Computed values

* Tl2HgZn2I6 [P-1]: r²SCAN+rVV10 electrons per atom (filled shells, Tl 6s) 2.0, band centre from the valence band top (filled shells, Tl 6s) -4.12 eV, electrons per atom (filled shells, Tl 6p) 1.0, electrons per atom (filled shells, Hg 5d) 10, band centre from the valence band top (filled shells, Hg 5d) -5.01 eV, electrons per atom (filled shells, Zn 3d) 10
* YRh2Ge2 [P4/nmm]: r²SCAN permittivity at 633 nm (ε1) -4.4, permittivity at 633 nm (ε2) 17
* Zn3MnS4 [Pmn21]: r²SCAN electron density of states mass 0.36 m_e, effective density of conduction states at 300 K 5.5e+18 per cm³, distance to the next conduction band of its spin 0.19 eV, hole mass 2.4 m_e, hole density of states mass 2.7 m_e, effective density of valence states at 300 K 1.1e+20 per cm³
* PaMn₂Si₂C [P4/mmm, #123]: r²SCAN plasma frequency 2.59 eV, rms Fermi velocity 2.43 ×10⁵ m/s, resistivity times mean free path 19.8 ×10⁻¹⁶ Ω m², lowest plasma frequency 2.34 eV, highest plasma frequency 3.04 eV, resistivity times mean free path along best axis 15.1 ×10⁻¹⁶ Ω m²
* lanthanum cobalt tin silicide La₂Co₂SnSi [P4mm, #99]: r²SCAN (remark: metallic, and in good metals electrons carry most of the heat) bulk over shear modulus 1.74, longitudinal sound speed 3.94 km/s, transverse sound speed 2.25 km/s, mean sound speed 2.50 km/s, Debye temperature 263 K, minimum lattice thermal conductivity 0.59 W/(m K)
* potassium lithium neptunium bromide KLiNpBr₆ [P-31c, #163]: r²SCAN+U nearest neighbours (Li–Br) 2.77 Å, nearest neighbours (Np–Br) 2.78 Å, nearest neighbours (K–Br) 3.29 Å
* Fe₆Ni₅Rh intermetallic [Cmmm, #65]: r²SCAN site moments (Rh) 0.66 μB
* C12H34Cl2N2O2 [P-1]: r²SCAN + SOC r2SCAN gap with the coupling 6.16 eV
* NiRu2 [Cmcm]: r²SCAN plasma frequency 4.40 eV, rms Fermi velocity 2.84 ×10⁵ m/s, resistivity times mean free path 8.00 ×10⁻¹⁶ Ω m², lowest plasma frequency 3.79 eV, highest plasma frequency 5.25 eV, resistivity times mean free path along best axis 5.60 ×10⁻¹⁶ Ω m²
* AcScNpO6 [P-31c]: r²SCAN nearest neighbours (Np–O) 2.06 Å, nearest neighbours (Sc–O) 2.11 Å, nearest neighbours (Ac–O) 2.55 Å
* hafnium disilicide [P6₂22, #180]: r²SCAN resistivity times mean free path along worst axis 17.0 ×10⁻¹⁶ Ω m²
* Sc₅Rh₃ intermetallic [P6₃/mcm, #193]: r²SCAN field gradient Vzz (Rh) -10.1 ×10²¹ V/m², field gradient's asymmetry (Rh) 0.45
* BaMg4AgZn2 [R-3m]: r²SCAN colour CIELAB (L*) 88, colour CIELAB (a*) -2, colour CIELAB (b*) 1, colour CIELAB (C*) 2
* CaIn₂SnBi₂ intermetallic [Pmc2₁, #26]: r²SCAN+rVV10 mean Bader charge (Ca) 1.35 e, mean Bader charge (In) 0.13 e, mean Bader charge (Sn) -0.49 e, mean Bader charge (Bi) -0.56 e
* LaCu5Ga2 [Immm]: r²SCAN electrons per atom (filled shells, Ga 4s) 1.3, band centre from the Fermi level (filled shells, Ga 4s) -6.58 eV, electrons per atom (filled shells, Ga 4p) 2.6, band centre from the Fermi level (filled shells, Ga 4p) -2.75 eV
* Nb2Te3Se [P-6m2]: HSE06 sizes of the largest moments within atomic spheres (Nb) 0.67 μB
* LuMnPO [Pmc2₁, #26]: r²SCAN shifted to the HSE06 gap refractive index at 589 nm (along a) 2.84, refractive index at 589 nm (along b) 3.67, refractive index at 589 nm (along c) 4.41
* uranium copper arsenide U₂Cu₄As₅ [I4/mmm, #139]: r²SCAN volume 18 Å³/atom
* yttrium palladium boride YPdB₄ [I4/mmm, #139]: r²SCAN field gradient Vzz (Pd) 3.86 ×10²¹ V/m², field gradient's asymmetry (Pd) 0.26, quadrupole coupling size (Pd) 61.6 MHz, highest NQR line (Pd) 18.2 MHz
* Hf₂Ti₅In₅ intermetallic [C2/m, #12]: r²SCAN mean Bader charge (Hf) 0.68 e, mean Bader charge (Ti) 0.72 e, mean Bader charge (In) -0.99 e
* lanthanum gold antimonide La₃Au₃Sb₄ [I-43d, #220]: r²SCAN+rVV10 electrons per atom (filled shells, Sb 5s) 1.6, band centre from the valence band top (filled shells, Sb 5s) -8.98 eV, electrons per atom (filled shells, Sb 5p) 3.7, band centre from the valence band top (filled shells, Sb 5p) -2.29 eV
* Ba₇In₄ intermetallic [P-6m2, #187]: r²SCAN electrons per atom (filled shells, Ba 5p) 6.0, band centre from the Fermi level (filled shells, Ba 5p) -14.37 eV, electrons per atom (filled shells, In 5s) 1.5, band centre from the Fermi level (filled shells, In 5s) -4.81 eV, electrons per atom (filled shells, In 5p) 3.2, band centre from the Fermi level (filled shells, In 5p) -0.93 eV
* yttrium platinum sulfide Y₅PtS₄ [I4/mmm, #139]: r²SCAN electrons per atom (filled shells, Y 4d) 2.1, electrons per atom (filled shells, Pt 5d) 9.0, band centre from the Fermi level (filled shells, Pt 5d) -3.61 eV, electrons per atom (filled shells, S 3p) 4.7, band centre from the Fermi level (filled shells, S 3p) -5.32 eV
* ordered Sb₂Se₂.₂₅S₀.₇₅ [P-1, #2]: r²SCAN+rVV10 electron mass (along a) 0.18 m_e, electron mass (at 5° from the normal to the ac plane) 1.1 m_e, electron mass (at 5° from the normal to the ab plane) 3.1 m_e